[r2SCAN on HSE06 geometries] rutile SnO2 (P42/mnm), Ca on Sn's site, charge -1, spin 1/2, about Cs symmetry, nucleus: Sn with 6 O at 1.96 to 2.14 Å, 2.14 Å from the atom with the most spin (remark: the isotropic part lacks core polarization): isotropic ¹¹⁹Sn hyperfine coupling a = 124 MHz, axial ¹¹⁹Sn hyperfine coupling b (A∥ = a + 2b) = 5.13 MHz